{"formula": "Na₄Al₃Ge₃O₁₂(OH) sodalite", "sg": "R3c, #161", "xc": "r²SCAN", "volume [Å³/atom]": 14.6}
{"formula": "Bi1 O5 Ta1", "sg": "P-1, #2", "xc": "r²SCAN", "volume [Å³/atom]": 12.7}
{"formula": "O3 Tl1 V1", "sg": "P2₁/m, #11", "xc": "r2SCAN+U+rVV10", "volume [Å³/atom]": 15.7}
{"formula": "RaO2", "sg": "I4/mmm", "xc": "r²SCAN", "volume [Å³/atom]": 18.1}
{"formula": "Ge1 O1 Sr1 V1 Zr1", "sg": "P4/nmm, #129", "xc": "r²SCAN", "volume [Å³/atom]": 17.4}
{"formula": "Sb1 Sn2", "sg": "R-3m, #166", "xc": "rev-vdW-DF2", "volume [Å³/atom]": 29.6}
{"formula": "Ba1 Sr3 Te4", "sg": "Pm-3m, #221", "xc": "HSE06", "volume [Å³/atom]": 39.3}
{"formula": "O6 Rh1 Ta1 V1", "sg": "P4₂nm, #102", "xc": "r2SCAN+U", "volume [Å³/atom]": 10.7}
{"formula": "K1 Mo1 Pb12 S14", "sg": "P1, #1", "xc": "r2SCAN+rVV10", "volume [Å³/atom]": 25.8}
{"formula": "Ca2 Pd1 Se1", "sg": "R-3m, #166", "xc": "r2SCANh", "volume [Å³/atom]": 25.7}
{"formula": "α-PtO2", "sg": "P-3m1", "xc": "r2SCAN+rVV10", "volume [Å³/atom]": 11.3}
{"formula": "Cu16 Hg8 Po1 Si7 Te32", "sg": "Cm, #8", "xc": "HSEsol", "volume [Å³/atom]": 27.9}
{"formula": "Be1 Cu2 Ge1 Se4", "sg": "I-42m, #121", "xc": "r2SCAN+rVV10", "volume [Å³/atom]": 20.0}
{"formula": "Na1 S4 Si1 Sr4", "sg": "P-42₁m, #113", "xc": "r²SCAN", "volume [Å³/atom]": 27.0}
{"formula": "Ga6 Hf1 Ta1", "sg": "P4/mmm, #123", "xc": "r2SCAN+rVV10", "volume [Å³/atom]": 16.0}
{"formula": "Ac4 Be3 O9", "sg": "I2₁3, #199", "xc": "r²SCAN", "volume [Å³/atom]": 14.3}